DFT results

With PBEsol+D3, we obtain for LiInGeS4 in #82 (remark: without LO-TO splitting) a top optical phonon of 414 cm⁻¹.

With SevenNet-l3i5 (machine-learned potential), we obtain for TiNiFe2Ir2Al2 in #115 (remark: not the ground state; without LO-TO splitting) a top optical phonon of 339 cm⁻¹.

Calculations on Ta7Ru in #229 with GGA-PBEsol (remark: without LO-TO splitting) yield a top optical phonon of 184 cm⁻¹.

With GGA-PBEsol, we obtain for K2BaTa2O7 in #139 (remark: without LO-TO splitting) a top optical phonon of 801 cm⁻¹.